orthorhombic SiGe [Pmma]; PET-OMat-S (machine-learned potential); energy difference ΔE with respect to the P4322 ordered configuration 0.038 meV atom⁻¹